Calculated properties

At the optB88-vdW level, Sn6H16O4P2 [P-1] (+0.75% biaxial strain in the (100) plane) shows a hole mass (harmonic mean over directions) of 1.418 m_e.

According to r2SCAN, Cs4BiAsO5 [Cm] has a volume of 26.7 Å³ per atom.

At the SevenNet-0 (machine-learned potential) level, ScCuS2 [R-3m] shows a bulk modulus of 62 GPa.

At the PET-OMat-S (machine-learned potential) level, Al2Ga2Sb3As [P3m1] shows a shear modulus (Hill average) of 29.43 GPa, a Young's modulus (Hill average) of 73.61 GPa, an elastic constant C11 of 91.26 GPa, an elastic constant C12 of 33.08 GPa, an elastic constant C13 of 21.57 GPa and an elastic constant C33 of 107.8 GPa.

At the r2SCAN level, TiRu3 [I4/mmm] (on the lattice of TiAl3) shows a bulk modulus of 156 GPa.

According to HISS+SOC, AgAu2Pb [Cmc21] (on the lattice of AgAu2Sn) (remark: doubtful) has a density of states within about 0.2 eV of the Fermi level of 0.271 states/eV per atom.

According to PBEsol, Ca2AsH [P4/nmm] has a volume of 19.4 Å³ per atom.

At the PBEsol level, CsAsCl6 [R-3m] (remark: without LO-TO splitting) shows a highest zone-center phonon of 330 cm⁻¹.

At the MS1 level, LuAgCuAl [F-43m] shows a formation energy of -0.37 eV per atom.

At the PBEsol level, IrMn3Ag2 [Pm] shows a mean distance from the Ir site to its 12 nearest neighbours of 2.743 Å.

At the M06-SX level, Cd2Zn4Se3S3 [P1] shows a calculated band gap of 2.45 eV.

According to PBEsol, Be2Hg2ZnTe5 [I-4m2] has a lowest optical phonon at the zone centre (negative if imaginary) of 17.24 cm⁻¹.

At the r2SCAN level, sigma-Ta2Al (+2.4% biaxial strain in the (001) plane, other dimensions held) (remark: doubtful) shows an energy relative to the unstrained cell of 25.39 meV/atom.

According to HSE06, TiFe2Al [P4/mmm] (-0.75% biaxial strain in the (100) plane) has a density of states within about 0.2 eV of the Fermi level of 0.353 states/eV per atom and a largest spin moment on one atom of 0.043 μB.

At the r2SCAN level, Ta2Ni5Pd5 [Pmmm] shows a longest distance from Ta to its first shell of neighbours of 2.707 Å.

According to PET-OMat-S (machine-learned potential), VTa2Se4 [C2/m] has a volume of 19.6 Å³ per atom.